Computed values

Y2ScInAlN5 in No. 44; hybrid DFT (HSE06) (remark: doubtful: it includes the strain energy of another functional's geometry); mixing energy relative to Sc3InAlN5 and Y3InAlN5 in the Imm2 structure 9.871 meV per atom